Simulation summary

## reaction Ir(acac)3* → Ir(CH₃C(O)CC(CH₃)O)(acac)2* + H* on Ir(111) precovered with 3.1 C₂H₅ per nm², 1.61 nm² cell, acac: acetylacetonate
harmonic transition-state theory on optB88-vdW//rev-vdW-DF2 results
remark: the same calculation in rev-vdW-DF2 missed its lab check on clean surfaces' barriers; the barrier may be too high, as the path starts above the reactants' lowest state; may be too fast, as any rise to the separated fragments isn't counted
log10 of the forward rate constant in s⁻¹ (200 °C): 4.1
log10 of the forward rate constant in s⁻¹ (300 °C): 5.5
log10 of the forward rate constant in s⁻¹ (400 °C): 6.6